{"formula": "Pd2Au2Cu(110) surface", "sg": "C2/m, No. 12", "case": "3.5 Å film", "xc": "HSE06 hybrid DFT", "work function Φ [eV]": 4.40}
{"formula": "fluorite-type PtIn2(311) surface", "case": "9.6 Å film", "xc": "HSE06 hybrid DFT", "work function Φ [eV]": 4.36}
{"formula": "MgLaAgIn(110) surface", "sg": "F-43m, No. 216", "case": "12.9 Å film", "xc": "HSE03+SOC", "work function Φ [eV]": 3.51}
{"formula": "ScPd", "case": "(110) film, about 9 Å thick, with Zr for the outermost Sc", "xc": "mBEEF", "work function Φ [eV]": 2.90}
{"formula": "Zr4NO(110) surface", "sg": "I41md, No. 109", "case": "5.4 Å film", "xc": "DFT (PBEsol)", "work function Φ [eV]": 3.52}
{"formula": "Ti4InC2P(11-20) surface", "sg": "P-6m2, No. 187", "case": "7.8 Å film", "xc": "DFT (PBEsol)", "work function Φ [eV]": 3.75}
{"formula": "Hf3Pd2NiGaAl2", "case": "(010) film, about 12 Å thick ({10-10} on the underlying hexagonal axes), with Au for the outermost Pd", "xc": "optB88-vdW", "work function Φ [eV]": 4.50}
{"formula": "Mg3WRh4(100) surface", "sg": "I4/mmm, No. 139", "case": "8.7 Å film", "xc": "WC", "work function Φ [eV]": 4.09}
{"formula": "Ba3Ge4(010) surface", "sg": "Immm, No. 71", "case": "10.0 Å film", "xc": "HSE06 hybrid DFT", "work function Φ [eV]": 3.04}
{"formula": "Ti5As2S(100) surface", "sg": "Pbam, No. 55", "case": "10.2 Å film", "xc": "rMS-RPBEl", "work function Φ [eV]": 3.49}
{"formula": "WMo3ReS10", "sg": "Cm, No. 8", "case": "two-dimensional (2D) nanosheet, 2 layers", "xc": "rev-vdW-DF2", "work function Φ [eV]": 4.15}
{"formula": "NpPd2Ge2(100) surface", "sg": "I4/mmm, No. 139", "case": "8.2 Å film", "xc": "DFT-LDA", "work function Φ [eV]": 4.29}